Computed values

[r²SCAN] Rh5PdZn6 (Cmmm): DOS at the Fermi level = 0.43 per eV per atom
[r²SCAN] Ca2AgAtO6 (R3): Ag-4d N(E_F) per eV per Ag atom = 0.27, Ca-3d N(E_F) per eV per Ca atom = 0.003, At-6p N(E_F) per eV per At atom = 0.002, O-2p N(E_F) per eV per O atom = 0.048
[r²SCAN] TiCo3B2 (P6/mmm): calculated bandgap energy = 0.00 eV
[r²SCAN] CoNiP2Sr (I-4m2): modulus of rigidity = 52.5 GPa, Young's modulus E = 131 GPa, Poisson's ratio (μ) = 0.25, ρ = 5.33 g/cc, incompressibility K = 85.1 GPa, elastic anisotropy index Aᵁ = 0.71
[r²SCAN+rVV10] InI3 (C2/c): ΔE_f = -0.56 eV/atom; vs measured: InI3 (P21/c): formation enthalpy -56.5 kcal/mol (298 K)
[r²SCAN+rVV10] Au2PRbS4 (I222): electron density-of-states effective mass = 0.95 m_0, effective density of states at the conduction band edge at room temperature = 2.3e+19 per cm³, ΔE to next CB = 0.81 eV, effective mass of holes = 0.62 m_0, hole density-of-states effective mass = 0.73 m_0, effective density of states at the valence band edge at room temperature = 1.6e+19 per cm³
[r²SCAN+U] O12V3W2 (Pbcn): V-3d N(E_F) per eV per V atom = 0.37, W-5d N(E_F) per eV per W atom = 0.36, O-2p N(E_F) per eV per O atom = 0.050
[r²SCAN shifted to the HSE06 gap] HfNF (R-3m): absorption threshold for vertical transitions at α = 1 μm⁻¹ = 3.81 eV, calculated absorption edge offset above E_g = 0.17 eV, absorption threshold for vertical transitions at α = 10 μm⁻¹ = 5.08 eV, direct absorption coefficient at 589 nm = 0.00 per μm, photovoltaic efficiency limit of a 0.5 μm film from direct optical transitions = 0.5 %
[r²SCAN shifted to the HSE06 gap] GeO7Y3 (C222_1): static refractive index n(0) = 2.14, ion-clamped dielectric constant = 4.60, refractive index at 589 nm = 2.63, long-wavelength refractive-index anisotropy = 0.370, optical birefringence at 589 nm = 1.005, absorption threshold for vertical transitions at α = 1 μm⁻¹ = 1.77 eV
[r²SCAN] PdRh5Sn3 (P6_3/mcm): plasma frequency = 2.91 eV, v_F,rms = 2.40 ×10⁵ m/s, resistivity–mean free path product (ρλ) = 16.2 ×10⁻¹⁶ Ω m², minimum plasma frequency = 2.25 eV, maximum plasma frequency = 3.18 eV, ρ × λ (best axis) = 14.6 ×10⁻¹⁶ Ω m²
[HSE06] CsNiH3 (P63/mmc): calculated bandgap energy = 2.99 eV
[r²SCAN] half-Heusler IrSnTi: imaginary part of the interband dielectric function at 0.5 eV = 22, imaginary part of the interband dielectric function at 0.75 eV = 16, imaginary part of the interband dielectric function at 1 eV = 7.2, imaginary part of the interband dielectric function at 1.25 eV = 3.6, imaginary part of the interband dielectric function at 1.5 eV = 2.9, imaginary part of the interband dielectric function at 2 eV = 31
[r²SCAN+rVV10] C2H6BiN9OS (P-1): calculated E_g (direct) = 3.23 eV, calculated E_g^SOC = 2.53 eV
[r²SCAN] Y4C7 (P21/c): electron density-of-states effective mass = 1.9 m_0, effective density of states at the conduction band edge at room temperature = 6.4e+19 per cm³, ΔE to next CB = 0.00 eV, effective mass of holes = 0.75 m_0, hole density-of-states effective mass = 0.76 m_0, effective density of states at the valence band edge at room temperature = 1.6e+19 per cm³
[r²SCAN] Al2LaScZn2 (P-3m1): number of 3d electrons per zinc atom in filled states = 9.9, normalized first moment of the occupied Zn 3d projected density of states about E_F = -7.41 eV, number of 3p electrons per aluminum atom in filled states = 2.9, normalized first moment of the occupied Al 3p projected density of states about E_F = -2.18 eV
[r²SCAN] Mg2SSe (P3m1): energy separation between the two highest valence bands = 0.00 eV
[r²SCAN] Au8Ga2Mn (C2/m): DOS(E_F) (with SOC) = 0.26 per eV per atom
[r²SCAN] Ge3La2PRh4 (P-4m2): imaginary part of the interband dielectric function at 0.5 eV = 63, imaginary part of the interband dielectric function at 0.75 eV = 39, imaginary part of the interband dielectric function at 1 eV = 34, imaginary part of the interband dielectric function at 1.25 eV = 29, imaginary part of the interband dielectric function at 1.5 eV = 19, imaginary part of the interband dielectric function at 2 eV = 11
[r²SCAN] Ag2NiZn3 (Cmmm): number of 3d electrons per nickel atom in filled states = 9.1, normalized first moment of the occupied Ni 3d projected density of states about E_F = -1.63 eV, number of 4d electrons per silver atom in filled states = 9.9, normalized first moment of the occupied Ag 4d projected density of states about E_F = -5.41 eV, number of 3d electrons per zinc atom in filled states = 10, normalized first moment of the occupied Zn 3d projected density of states about E_F = -7.66 eV
[r²SCAN+rVV10] Au2Sb4Sr3Zn2 (P-3m1): C11 = 119 GPa, C12 = 48.7 GPa, C13 = 25.5 GPa, C33 = 71.1 GPa, C44 = 19.9 GPa, C14 = -4.6 GPa
[r²SCAN] LiN2Ta (C2/c): m* of holes at 2° from the c-axis = 0.73 m_0, hole eff. mass (b direction) = 0.88 m_0, hole eff. mass (2° from bc-plane normal) = 1.3 m_0
[HSE06] AlKO8Si3 (P-1): calculated E_g (direct) = 6.92 eV, calculated E_g^SOC = 6.87 eV
[r²SCAN] CrMnIrAl (F-43m): ΔE_f = -0.56 eV/atom
[r²SCAN] sillimanite (Al2SiO5) (Pnma): average QTAIM atomic volume of Al = 3.4 Å³, average QTAIM atomic volume of Si = 2.7 Å³, average QTAIM atomic volume of O = 14.7 Å³